Computed values

Crystal & Symmetry & System & Method & C$_Q$(⁶⁹Ga) [MHz] & η & ∫(ρ↑ − ρ↓) dV over the atom's Voronoi cell [electrons] & Site-projected net spin of s character (PAW sphere) [electrons] & PAW-sphere p spin population of the atom [electrons] \\
\hline
wurtzite GaN & P6$_3$mc & Mn dopant on a Ga site (Mn$_{Ga}$), charge 0, spin 2, about C3v symmetry, nucleus: Ga with 4 N at 1.94 to 1.97 Å, 3.17 Å from the atom with the most spin, mean of 3 alike & DFT-HSE06 & 7.81 & 0.87 & 0.009 & 0.004 & 0.007 \\